Simulation summary

monoclinic WMo2S6 in No. 8, sheet, 4-layer / SevenNet-l3i5+D3(BJ) (machine-learned potential) / cleavage energy 0.57 J/m^2
GeSc2Te4 in I-4m2 / DFT-HSE06 / volume 28.9 Å³ per atom
Mn5Ni in P-62m / MACE-MPA-0 (machine-learned potential) / volume 11.1 Å³ per atom
RbRuF6 (rubidium hexafluororuthenate(V)), (11-20) film, roughly 8 Å in thickness, outermost F sites occupied by Br / DFT-HSE06 / calculated E_gap 1.91 eV
MgScCuZn in F-43m / DFT-r2SCAN / formation energy from the elements -0.27 eV atom⁻¹
monoclinic Ta2RuPt(001) surface in No. 12, film 9.7 angstroms in thickness / AM05 / work function 3.92 eV
orthorhombic CdTe (cadmium telluride) in No. 61, (100) surface plane, film 7.8 angstroms in thickness / DFT-PBEsol / surface energy 0.10 J/m^2
double perovskite Sr2LuNbO6(010) surface, film 5.8 angstroms in thickness / DFT-PBEsol / E_vac − E_CBM 1.73 eV
Zr2Ni4GaSb in P-3m1, (10-10) surface, 3.6 Å film / DFT-PBEsol / surface energy 2.45 J/m^2
Au2AgSn4 in R-3m, (10-11) surface, 7.8 Å film / DFT-PBEsol (remark: doubtful: this method may have relaxed the cell to another structure than the given one) / surface energy 0.59 J/m^2
monoclinic NaAlSe2(010) surface in No. 15, film 4.4 angstroms in thickness / DFT-HSE06 / mean nearest-neighbor separation 2.551 Å / slab thickness between the outermost nuclei 2.412 Å / shortest interatomic distance 2.400 Å
MgCdO2 in Pmmn, (010) surface, 6.7 Å film / DFT-PBEsol / E_vac − E_CBM 3.71 eV
orthorhombic Ba2ZnAl2 in No. 71 / vdW-DF / calculated E_gap 0.00 eV
rhombohedral CaMgSc4O8 in No. 160, Ag atom occupying a Ca lattice site, 1 in every 4 substituted / DFT-r2SCAN / net magnetic moment of the simulation cell (spin only) 1 μ_B / maximum site-projected spin moment 0.450 μ_B
monoclinic Ru2Ir2Co5Pt in No. 12 / TM / net spin moment 0.77 μB/atom
AsP3, sheet / DFT-HSE06 (remark: doubtful) / E_vac − E_CBM 3.71 eV
Rb2Si2Se5 in C2/c, neutral Se vacancy (site 6 of 6), 36-atom cell, from the pure elements / DFT (LDA) (remark: doubtful: it includes the strain energy of another functional's geometry) / defect formation energy 1.40 eV
Bi4Sb2SeTe8, Cd atom occupying a Sb lattice site in a sheet, 1 in every 4 substituted / DFT-r2SCAN / calculated largest energy gap near the Fermi level 0.958 eV / calculated gap between the highest occupied and lowest unoccupied levels 0.000 eV
Ba3Ti2InO9 in P-3m1, neutral O vacancy (next to 1 In and 1 Ti), 30-atom cell, from the pure elements / SevenNet-l3i5 (machine-learned potential) / defect formation energy 0.28 eV
rhombohedral Ti4V3C3N4 in No. 160, Sn atom occupying a Ti lattice site (site 1 of 4), doped with 8.33% tin / DFT-HSE06 (remark: doubtful: the cells may differ in a second way, such as a distortion that only some of them made, so their differences needn't come from the stated change) / density of states within about 0.4 eV of the Fermi energy 0.247 states/eV per atom
Au7Sb3 in C2/m / PET-OMAD-S (machine-learned potential) / formation energy from the elements 0.02 eV atom⁻¹
orthorhombic Fe3Co4NiB4 in No. 35, neutral Fe-on-Co antisite (next to 4 B, 3 Co, 5 Fe and 3 Ni), 36 atoms per supercell, pure elements as reference / DFT-HSE06 (remark: doubtful: it includes the strain energy of another functional's geometry) / defect formation energy 0.25 eV
Ti3In, (001) film, approximately 10 Å in thickness, {10-10}-oriented with respect to the parent hexagonal axes / DFT-r2SCAN / work function 4.10 eV
monoclinic Zn3Al2Zr3N8 in No. 8, C atom occupying a N lattice site (site 5 of 6), 1 in every 16 substituted / DFT-r2SCAN (remark: doubtful) / calculated largest energy gap near the Fermi level 1.051 eV / calculated gap between the highest occupied and lowest unoccupied levels 0.000 eV